Q: What does bond-order (force field) give for Cd₃Se₂Te (P3m1, trigonal) (biaxially strained by +2% in the (0001) plane)?
A: The E_strain is 5.786 meV atom⁻¹ and the average in-plane normal stress (+ tensile, − compressive) is 1.544 GPa.

Task: estimate the PET-MAD-S 1.6 (machine-learned potential) result for CGe₂Si (P4̄m2, tetragonal) (+2% biaxial strain in (100), no Poisson relaxation).
Answer: E_strain 11.03 meV atom⁻¹ and average in-plane normal stress (+ tensile, − compressive) 5.134 GPa

Task: estimate the CHGNet 0.3.0 (machine-learned potential) result for Sr2RuO2S2 (I4/mmm) (+1.5% biaxial strain in the (110) plane).
Answer: E_strain 2.740 meV atom⁻¹ and average in-plane normal stress (+ tensile, − compressive) 1.530 GPa

Q: What does PET-OMat-S (machine-learned potential) give for HfMoN₂ (Imm2, orthorhombic) (-1.5% [100] uniaxial strain)?
A: The E_strain is 2.680 meV atom⁻¹ and the uniaxial stress σ (positive in tension) is -5.129 GPa.

Task: estimate the PBE+D3(BJ) result for WMo3S7Te (P3m1) (+2% biaxial strain in the (0001) plane, other dimensions held).
Answer: E_strain 11.25 meV atom⁻¹ and average in-plane normal stress (+ tensile, − compressive) 5.036 GPa

Task: estimate the SevenNet-l3i5+D3(BJ) (machine-learned potential) result for ordered W₀.₅Mo₀.₅Se₂ (P2₁/m, monoclinic) (-1.2% [100] uniaxial strain).
Answer: E_strain 0.731 meV atom⁻¹ and uniaxial stress σ (positive in tension) -0.937 GPa

Q: What does DFT (PBEsol) give for ordered Hf₀.₅Ti₀.₅O₂ (C2/m, monoclinic) (+1.5% [010] uniaxial strain)?
A: The E_strain is 2.151 meV atom⁻¹ and the uniaxial stress σ (positive in tension) is 3.831 GPa.

Q: What does rigid-ion Morse (force field) give for MgZnO2 (Cm) (-1% biaxial strain in the (001) plane)?
A: The E_strain is 1.250 meV atom⁻¹ and the average in-plane normal stress (+ tensile, − compressive) is -1.687 GPa.

Task: estimate the DFT (PBE) result for a sheet of LuLaTe6 (-0.75% biaxial strain in its plane).
Answer: E_strain 1.391 meV atom⁻¹ and mean in-plane 2D stress (positive = tensile) -1.401 N/m

Q: What does DFT-LDA give for Sr2AlNbO6 (P4/mmm) (+0.8% biaxial strain in the (001) plane)?
A: The E_strain is 1.821 meV atom⁻¹ and the average in-plane normal stress (+ tensile, − compressive) is 3.253 GPa.

Task: estimate the PET-OMat-S (machine-learned potential) result for Fe₃Ge₆Mo₃Zr (Cmm2, orthorhombic) (applied [010]–[100] shear of +3.6%) (remark: not the ground state).
Answer: E_strain 5.292 meV atom⁻¹ and shear stress τ 3.045 GPa

Q: What does MEAM (force field) give for Al₇Pt₃ (Im3̄m, cubic) (biaxially strained by -2% in the (110) plane) (remark: doubtful: the cells may differ in a second way, such as a distortion that only some of them made, so their differences needn't come from the stated change)?
A: The E_strain is -98.34 meV atom⁻¹ and the average in-plane normal stress (+ tensile, − compressive) is 1.464 GPa.

Task: estimate the SevenNet-0 (machine-learned potential) result for Co₃NiSi₄ (R3, rhombohedral) (-1.5% [11̄00] uniaxial strain).
Answer: E_strain 1.677 meV atom⁻¹ and uniaxial stress σ (positive in tension) -3.286 GPa

Task: estimate the PET-OMAD-S (machine-learned potential) result for ordered Hf₀.₅Ti₀.₅C (C2/m, monoclinic) (biaxially strained by +3.6% in the (100) plane).
Answer: E_strain 40.47 meV atom⁻¹ and average in-plane normal stress (+ tensile, − compressive) 15.88 GPa

Q: What does MACE-MPA-0 (machine-learned potential) give for MgO₄SiZn (I2₁2₁2₁, orthorhombic) (+1.5% [010] uniaxial strain)?
A: The E_strain is 0.494 meV atom⁻¹ and the uniaxial stress σ (positive in tension) is 0.921 GPa.

Task: estimate the PBE+D3(BJ) result for MoNbSe₈W₂ (P6̄m2, hexagonal) (biaxially strained by -3% in the (0001) plane).
Answer: E_strain 26.59 meV atom⁻¹ and average in-plane normal stress (+ tensile, − compressive) -7.235 GPa

Q: What does EAM (force field) give for AgAl (P6̄m2, hexagonal) (biaxially strained by +0.8% in the (0001) plane) (remark: doubtful: it relaxed to a cell whose proportions differ from the given one's by over 8%)?
A: The E_strain is 1.327 meV atom⁻¹ and the average in-plane normal stress (+ tensile, − compressive) is 1.533 GPa.

Task: estimate the PET-OMat-S (machine-learned potential) result for Fe₂Ni₉Pt (P4/mmm, tetragonal) (-2% [100] uniaxial strain).
Answer: E_strain 2.090 meV atom⁻¹ and uniaxial stress σ (positive in tension) -2.869 GPa

Q: What does MACE-MPA-0 (machine-learned potential) give for Ge₃LaRh (I4mm, tetragonal) (biaxially strained by -3% in the (110) plane)?
A: The E_strain is 18.73 meV atom⁻¹ and the average in-plane normal stress (+ tensile, − compressive) is -5.021 GPa.

Task: estimate the PET-OMat-S (machine-learned potential) result for ordered CuAl₀.₅Ga₀.₅O₂ (Imm2, orthorhombic) (biaxially strained by -0.5% in the (001) plane).
Answer: E_strain 0.644 meV atom⁻¹ and average in-plane normal stress (+ tensile, − compressive) -1.984 GPa

Task: estimate the DFT (PBEsol) result for LiNbO3-type magnesium metasilicate (+3% uniaxial deformation along [0001], cell otherwise fixed).
Answer: E_strain 8.317 meV atom⁻¹ and uniaxial stress σ (positive in tension) 10.22 GPa

Task: estimate the Stillinger-Weber (force field) result for ordered Cd₀.₆Hg₀.₄Se (I4̄m2, tetragonal) (-3.6% biaxial strain in (110), no Poisson relaxation).
Answer: E_strain 28.55 meV atom⁻¹ and average in-plane normal stress (+ tensile, − compressive) -4.873 GPa

Task: estimate the PET-OMat-S+D3(BJ) (machine-learned potential) result for a sheet of HfNI (-2% biaxial strain in its plane).
Answer: E_strain 12.31 meV atom⁻¹ and mean in-plane 2D stress (positive = tensile) -5.340 N/m

Q: What does DFT (PBEsol) give for Hf₂O₈SiTi (I4̄m2, tetragonal) (applied [110]–[001] shear of +3.6%)?
A: The E_strain is 2.719 meV atom⁻¹ and the shear stress τ is 2.131 GPa.

Task: estimate the PBE+D3(BJ) result for P-gold(I) bromide (-2.25% uniaxial deformation along [100], cell otherwise fixed).
Answer: E_strain 1.515 meV atom⁻¹ and uniaxial stress σ (positive in tension) -0.762 GPa

Task: estimate the PET-OMat-S (machine-learned potential) result for ordered Mg₀.₅Cd₁.₅CuO₃ (P3m1, trigonal) (+1.6% biaxial strain in (0001), no Poisson relaxation).
Answer: E_strain 4.592 meV atom⁻¹ and average in-plane normal stress (+ tensile, − compressive) 3.184 GPa

Task: estimate the SevenNet-l3i5 (machine-learned potential) result for ordered W₀.₅Mo₀.₅O₃ (P2₁, monoclinic) (+3% uniaxial deformation along [100], cell otherwise fixed) (remark: doubtful).
Answer: E_strain 4.742 meV atom⁻¹ and uniaxial stress σ (positive in tension) 3.219 GPa

Q: What does DFT (PBE) give for hexagonal close-packed aluminum (biaxially strained by -1.6% in the (0001) plane) (remark: doubtful)?
A: The E_strain is 5.861 meV atom⁻¹.

Task: estimate the WC result for LiAlS₂ (lithium aluminum disulfide) (P3m1, trigonal) (biaxially strained by -1.5% in the (0001) plane).
Answer: E_strain 3.368 meV atom⁻¹ and average in-plane normal stress (+ tensile, − compressive) -1.688 GPa

Q: What does PET-OMat-S (machine-learned potential) give for PbV₂O₆ (lead metavanadate) (Pnma, orthorhombic) (applied [001]–[010] shear of +3.6%)?
A: The E_strain is 2.267 meV atom⁻¹ and the shear stress τ is 1.472 GPa.

Q: What does DFT (PBE) give for a nanosheet of BiIn₂SbTe₆ (uniaxial strain of +1% parallel to the shortest primitive vector)?
A: The E_strain is 0.436 meV atom⁻¹ and the in-plane uniaxial stress (+ tensile, − compressive) is 0.299 N/m.

Q: What does DFT (PBEsol) give for KMoS₂ (P1̄, triclinic) (+1% [100] uniaxial strain)?
A: The E_strain is 0.681 meV atom⁻¹ and the uniaxial stress σ (positive in tension) is 1.335 GPa.